Calculated properties

Q: What does HSE06 on r2SCAN+rVV10 geometries give for the antipolar Pbca phase of Hf0.5Zr0.5O2 with 9.38% Si substitution on the cation sublattice (stress-free, one quasi-random Zr15Hf14Si3O64 cell) (remark: not checked against measurements)?
A: The calculated band gap (counting any defect levels) is 5.20 eV.

Task: estimate the HSE06 on r2SCAN+rVV10 geometries result for polar orthorhombic (Pca21) Hf0.5Zr0.5O2 with Be on 3.12% of the cation sites and compensating vacancies on 1.56% of the O sites ((001) film at 0% biaxial strain, one quasi-random Zr16Hf15BeO63 cell) (remark: not checked against measurements).
Answer: calculated band gap (counting any defect levels) 5.44 eV

Q: What does HSE06 on r2SCAN+rVV10 geometries give for wurtzite GaN with Y on 8.33% of the cation sites ((0001) film at -3% biaxial strain, one quasi-random Ga44Y4N48 cell) (remark: this method missed its lab check)?
A: The calculated band gap (counting any defect levels) is 3.33 eV.

Task: estimate the HSE06 on r2SCAN+rVV10 geometries result for perovskite BaTiO3 with 1 Ti replaced by Al and 1 O by F in a supercell of 8 formula units (lowest arrangement found, stress-free, space group Cm) (remark: not checked against measurements).
Answer: calculated band gap 3.36 eV

Q: What does PBEsol give for orthorhombic PrScO3 (remark: this method missed its lab check; 4f levels left out)?
A: The calculated band gap is 4.33 eV.
When it is measured, the band gap is 4.74 eV.

Q: What does r2SCAN+rVV10 give for the RP-type layered perovskite Sr4Ti3O10 ((001) film at -3% biaxial strain, space group Cmce) (remark: not checked against measurements; the Ruddlesden-Popper cell can't hold tilts that may lower it)?
A: The calculated band gap is 2.63 eV.

Q: What does HSE06 on r2SCAN+rVV10 geometries give for Pca2₁ ZrO2 with 6.25% Ti on the cation sites ((111) film at 0% biaxial strain, one quasi-random Zr30Ti2O64 cell, uniform polarization reversal with the polar and spacer layers swapping roles) (remark: the band's highest image may be no saddle)?
A: The calculated band gap (at the transition state) is 4.86 eV.

Task: estimate the HSE06 on r2SCAN+rVV10 geometries result for N-doped Pca2₁ HfO2 with N substituting on 3.12% of the anion sublattice and compensating O vacancies on 1.56% of O sites (stress-free, Hf32O61N2 cell) (remark: not checked against measurements).
Answer: calculated band gap (counting any defect levels) 4.80 eV

Task: estimate the HSE06 on r2SCAN+rVV10 geometries result for Pca2₁ Hf0.5Zr0.5O2 with 6.25% Ge on the cation sites ((001) film at +1% biaxial strain, one quasi-random Hf15Zr15Ge2O64 cell, uniform polarization reversal with oxygen crossing the cation planes, through Pbcm).
Answer: calculated band gap (at the transition state) 4.95 eV

Q: What does HSE06 on r2SCAN+rVV10 geometries give for a rutile TiO2/SiO2 (100) superlattice (1 and 3 cation planes in turn, stress-free, space group P2/m) (remark: not checked against measurements)?
A: The calculated band gap is 2.82 eV.

Task: estimate the HSE06 on r2SCAN+rVV10 geometries result for strontium-doped HfO2, monoclinic P21/c polymorph, 6.25% cation-site substitution, 3.12% of O sites vacant as compensation (clamped to the polar phase's (111) plane at 0% biaxial strain, in its own lowest orientation, one quasi-random Hf30Sr2O62 cell) (remark: not checked against measurements; the monoclinic phase is strongly distorted).
Answer: calculated band gap (counting any defect levels) 5.23 eV

Task: estimate the PBEsol result for wz-GaN with a cation-site In concentration of 33.3% ((0001) film at -2% biaxial strain, one quasi-random Ga32In16N48 cell) (remark: the same calculation in HSE06 missed its lab check).
Answer: calculated band gap (counting any defect levels) 0.91 eV

Task: estimate the HSE06 on r2SCAN+rVV10 geometries result for polar orthorhombic (Pca21) ZrO2 with Y on 12.5% of the cation sites and compensating vacancies on 3.12% of the O sites, with the dopants filling adjacent cation planes in turn, normal to the polar phase's a axis (stress-free, Zr28Y4O62 cell) (remark: not checked against measurements; the polar phase is strongly distorted).
Answer: calculated band gap (counting any defect levels) 5.34 eV

Q: What does HSE06 on r2SCAN+rVV10 geometries give for polar orthorhombic (Pca21) HfO2 with Al on 12.5% of the cation sites and compensating vacancies on 3.12% of the O sites, with the dopants filling adjacent cation planes in turn, normal to the polar phase's c axis (stress-free, Hf28Al4O62 cell, uniform polarization reversal with the polar and spacer layers swapping roles)?
A: The calculated band gap (at the transition state) is 5.66 eV.

Task: estimate the HSE06 on r2SCAN+rVV10 geometries result for wurtzite AlN with Be on 16.7% of the cation sites and Hf on 16.7% of the cation sites (stress-free, one quasi-random Al32Be8Hf8N48 cell, uniform polarization reversal through the layered hexagonal structure).
Answer: calculated band gap (at the transition state) 1.88 eV

Q: What does PBEsol give for Sc-alloyed layered hexagonal AlN (buckling fixed at zero) with an overall Sc cation fraction of 41.7% and layer-by-layer dopant filling of contiguous basal planes (stress-free, Al28Sc20N48 cell) (remark: the same calculation in HSE06 missed its lab check)?
A: The calculated band gap (counting any defect levels) is 1.89 eV.

Q: What does HSE06 on r2SCAN+rVV10 geometries give for wurtzite-structure AlN containing 8.33 at.% magnesium and 8.33 at.% titanium relative to total cations (stress-free, one quasi-random Al40Mg4Ti4N48 cell) (remark: this method missed its lab check)?
A: The calculated band gap (counting any defect levels) is 3.21 eV.

Q: What does HSE06 on r2SCAN+rVV10 geometries give for polar orthorhombic (Pca21) HfO2 (clamped to the polar phase's (111) plane at +1% biaxial strain, in its own lowest orientation) (remark: not checked against measurements)?
A: The calculated band gap is 6.11 eV.

Q: What does DD-PBE0 on r2SCAN+rVV10 geometries give for perovskite-type SrTiO3 in which calcium replaces 4 of the strontium atoms in 8 formula units (one quasi-random cell, (001) film at +3% biaxial strain, space group Pm) (remark: not checked against measurements; for one orientation of the dopants)?
A: The calculated band gap is 4.15 eV.

Q: What does HSE06 on r2SCAN+rVV10 geometries give for a 7-layer stack of BN in Ab Bc Ca Ab Bc Ca Ab stacking (sites lettered from the bottom, anions in capitals) (remark: not checked against measurements)?
A: The calculated band gap is 5.05 eV.

Q: What does HSE06 on r2SCAN+rVV10 geometries give for non-polar orthorhombic (Pbcn) HfO2 with uncompensated vacancies on 3.12% of the O sites (clamped to the polar phase's (001) plane at 0% biaxial strain, in its own lowest orientation, Hf32O62 cell) (remark: not checked against measurements)?
A: The calculated band gap (counting any defect levels) is 1.96 eV.

Task: estimate the r2SCAN+rVV10 result for Ca/Zr co-doped rocksalt GaN with 16.7% Ca and 16.7% Zr on the cation sites (stress-free, one quasi-random Ga32Ca8Zr8N48 cell) (remark: the same calculation in HSE06 missed its lab check).
Answer: calculated band gap (counting any defect levels) 1.99 eV

Q: What does HSE06 on r2SCAN+rVV10 geometries give for planar-constrained hexagonal h-Al0.67Sc0.33N with 16.7% of the cations replaced by Y (stress-free, one quasi-random Al24Sc16Y8N48 cell) (remark: this method missed its lab check)?
A: The calculated band gap (counting any defect levels) is 2.13 eV.

Task: estimate the HSE06 on r2SCAN+rVV10 geometries result for polar orthorhombic (Pca21) Hf0.5Zr0.5O2 with La on 12.5% of the cation sites and Ta on 12.5% of the cation sites (stress-free, one quasi-random Hf12Zr12La4Ta4O64 cell, uniform polarization reversal with oxygen crossing the cation planes, through Pbcm) (remark: the polar phase is strongly distorted).
Answer: calculated band gap (at the transition state) 4.83 eV

Q: What does HSE06 give for Ba-doped polar orthorhombic ZrO2 (Pca2₁) with Ba on 9.38% of cation sites and charge-compensating vacancies on 4.69% of O sites (stress-free, one quasi-random Zr29Ba3O61 cell) (remark: not checked against measurements; the polar phase is strongly distorted)?
A: The calculated band gap (counting any defect levels) is 5.28 eV.

Q: What does HSE06 on r2SCAN+rVV10 geometries give for wz-Al0.67Sc0.33N with a cation-site Ga concentration of 8.33% ((0001) film at -2% biaxial strain, one quasi-random Al28Sc16Ga4N48 cell) (remark: this method missed its lab check)?
A: The calculated band gap (counting any defect levels) is 4.84 eV.

Task: estimate the HSE06 on r2SCAN+rVV10 geometries result for wz-AlN with a cation-site Sc concentration of 8.33% ((0001) film at +1% biaxial strain, one quasi-random Al44Sc4N48 cell) (remark: this method missed its lab check).
Answer: calculated band gap (counting any defect levels) 5.27 eV

Q: What does r2SCAN+rVV10 give for Hf0.75Zr0.25O2 in the tetragonal P42/nmc structure with La replacing 12.5% of the cations, charge-balanced by vacancies on 3.12% of the O sites (stress-free, one quasi-random Hf21Zr7La4O62 cell) (remark: not checked against measurements; the tetragonal cell is distorted, and is tetragonal only on average; nearer to cubic than to tetragonal)?
A: The calculated band gap (counting any defect levels) is 4.48 eV.

Task: estimate the DD-PBE0 on r2SCAN+rVV10 geometries result for anatase-type TiO2 containing 2 interstitial H and 1 Ti-site Mg for every 8 formula units (lowest arrangement found, stress-free, space group P1) (remark: not checked against measurements).
Answer: calculated band gap 3.56 eV

Task: estimate the r2SCAN result for tetragonal (P42/nmc) ZrO2 with Al on 6.25% of the cation sites and compensating vacancies on 1.56% of the O sites (clamped to the polar phase's (111) plane at -3% biaxial strain, in its own lowest orientation, one quasi-random Zr30Al2O63 cell) (remark: not checked against measurements).
Answer: calculated band gap (counting any defect levels) 4.24 eV

Task: estimate the RPBE//rev-vdW-DF2 result for rhombohedral B4C (remark: on a k-mesh that can miss the band edges).
Answer: calculated band gap 1.56 eV
Experiment gives it a band gap of 2.1 eV (rhombohedral, 298 K, listed as direct).

Task: estimate the PBEsol with spin-orbit coupling result for ML SnS (SnS structure) (at +2% strain along the armchair axis with the other axis held, relaxed from a polar start) (remark: not checked against measurements).
Answer: calculated band gap 1.17 eV